1. Ca1 Mn1 Si1 (P4/nmm): HSE06 calculated least direct gap 0.45 eV
2. Cl6 K2 Sn1 Tl2 (C2/m): r2SCAN+rVV10 calculated least direct gap 3.07 eV, calculated band gap with spin-orbit coupling 2.72 eV
3. Cs1 I5 K4 (Immm): HSE06 calculated least direct gap 4.94 eV, calculated band gap with spin-orbit coupling 4.60 eV, calculated least direct gap with spin-orbit coupling 4.60 eV
4. Fr3AgF4 (Immm): HSE06 calculated least direct gap 3.69 eV, calculated band gap with spin-orbit coupling 3.65 eV, calculated least direct gap with spin-orbit coupling 3.65 eV
5. neodymium diselenide (P2₁/c): HSE06 (remark: 4f levels left out) calculated least direct gap 1.21 eV
6. K5HBr4 (I4/mmm): HSE06 calculated least direct gap 4.73 eV, calculated band gap with spin-orbit coupling 4.29 eV
7. Mo6 Pa1 S8 (R3̄): HSE06 calculated least direct gap 1.61 eV
8. Cr2 In1 Na3 Se6 (C2/m): HSE06 calculated least direct gap 2.06 eV